DFT results

Crystal & Space group & Case & Method & Remark & Result \\
\hline
GeOsSe & Pmn2_1 & - & r²SCAN+rVV10 & - & heat of formation -0.18 eV/atom \\
C3Nb2Ta & I4/mmm & (001) facet & DFT (r2SCAN) & on the TaC side of (001), O next to Ta, H to C & r2SCAN final-state (FS) energy of H2O split into neighbouring adsorbates -0.64 eV \\
CaO4Pt3 & Pm-3n & - & DFT (r2SCAN) & - & net spin moment 0.00 μB per atom \\
Ga5In7S18 & Cm & - & r²SCAN+rVV10 & - & modulus of rigidity 18 GPa; E 46 GPa \\
HfN2Tm & R-3m & - & DFT-PBEsol & - & heat of formation -1.99 eV/atom \\
Ge9Pt17 & Amm2 & (011) facet & DFT (r2SCAN) & - & surface energy γ 1.32 J m-2 \\
Cu3O6Sr2Y & P4/mmm & - & DFT (r2SCAN) & - & volumetric mass density 5.55 g/cm3; energy relative to competing phases 31 meV per atom; cohesion energy 5.17 eV/atom \\
AlCu3Hf5Ir2Sn4 & P1 & temperature: 300, doping: 20 & a constant relaxation time in r²SCAN with spin-orbit coupling & - & Seebeck coefficient at 300 K and an electron concentration of 10²⁰ cm⁻³ in the constant relaxation time approximation -140 μV K⁻¹; constant-relaxation-time thermoelectric power for 10²⁰ holes/cm³ at 300 K 216 μV K⁻¹ \\
Bi3S2Te & P-3m1 & V_Bi^{0} defect & r²SCAN+rVV10 & - & change in net magnetic moment per vacancy 0.00 μB \\
Al3N6Nd8 & P-3m1 & - & DFT (r2SCAN) & - & volumetric mass density 6.73 g/cm3; energy relative to competing phases 33 meV per atom; DOS at EF 0.24 per eV per atom \\
Al2FeSi2W & F222 & (111) facet, treated as non-magnetic & DFT (r2SCAN) & may be polar & surface energy γ 2.02 J m-2 \\
VWSn & P4/nmm & - & DFT (r2SCAN) & - & volumetric mass density 10.40 g/cm3; cohesion energy 5.20 eV/atom; DOS at EF 0.546 per eV per atom \\
N18Ta35W & P1 & (2-10) facet & DFT (r2SCAN) & - & surface energy γ 3.02 J m-2 \\
Ba7Bi4IrO20Rh3Sr & P1 & - & hybrid DFT (HSE06) & - & calculated band-gap energy 1.06 eV \\
Mg15BeSnSi15As32 & P1 & - & r²SCANh & - & calculated band-gap energy 1.93 eV \\
TiTaFeCoAs2 & Pmn21 & (010) surface, no spin & DFT (r2SCAN) & - & surface energy γ 2.15 J m-2 \\
CaNi4Sr & F-43m & - & DFT (r2SCAN) & - & heat of formation 0.00 eV/atom \\
Fe3GeMn2Si2 & Cmcm & (010) facet & DFT (r2SCAN) & - & surface energy γ 1.78 J m-2 \\
Sc4HC2SbO & P63mc & - & DFT (r2SCAN) & - & heat of formation -1.28 eV/atom \\
LaAl3 & P63/mmc & (10-10) surface & DFT (r2SCAN) & - & work function φ 3.18 eV \\
Li2O6SnV2 & Pnma & element: V & PBEsol+U+V (U and V by linear response) & - & maximum local magnetic moment (PBEsol+U+V) 1.54 μB \\
MgPd4 & I4/m & (231) surface & DFT (r2SCAN) & - & surface energy γ 1.60 J m-2 \\
Ba7Nb6O21 & R-3m & - & DFT (r2SCAN) & - & modulus of rigidity 71 GPa; E 182 GPa \\
Ru15SbTi16 & R3m & (10-11) facet & DFT (r2SCAN) & - & surface energy γ 2.53 J m-2 \\